Simulation summary

Crystal & Case & Theory & Contribution of the assigned motion to the band [%] \\
\hline
α-cristobalite SiO2(101) with 4.9 single silanols per nm² & band of the bend of OH bonded to Si (mixed with the Si-O stretch of OH bonded to Si; one mode per cell) at the reacting site before the step O-HfBr3* + H2S → O-HfBr2(SH)* + HBr (earlier: HfBr4 binds at O-H and loses Br as HBr), 1.6 nm² cell & r2SCAN+rVV10 & 67 \\